Crystal, Space group, Method, Remark, ΔE_f [eV per atom]
In2Ga3Sb2As3, Imm2, LDA, doubtful: it includes the strain energy of another functional's geometry, -0.2
Mn7 S3 Te4, Imm2, PBEsol, not the ground state, 0.0
S1 Se7 Sn2 W2, P3m1, vdW-DF-cx, doubtful: it includes the strain energy of another functional's geometry, -0.3
Ag1 Sc1 Se2, P-3m1, BEEF-vdW, -, -1.1
Al3 B1 Ga1 Sb5, R3m, LDA, doubtful: it includes the strain energy of another functional's geometry, 0.0
TiAs2O6Cl2, P-3, rVV10, -, -1.6
YSc3Al4Si4, Cm, SevenNet-0 (machine-learned potential), -, -0.6
MgGa4P4S, R3m, PBEsol, -, -0.6